Calculated properties

| crystal | symmetry | theory | result |
|---|---|---|---|
| monoclinic sodium hydroselenide | No. 5 | HSEsol | calculated band gap 3.49 eV |
| monoclinic ordered InSe0.5S0.5 | No. 10 | LDA | directionally averaged hole effective mass (harmonic mean) 0.577 m₀ |
| Ba2CaTe3 | P-3m1 | LMBJ | directionally averaged hole effective mass (harmonic mean) 0.506 m₀ |
| tetragonal Al2 Co3 Mn1 | No. 123 | r2SCAN | net magnetic moment μ 0.78 Bohr magnetons per atom |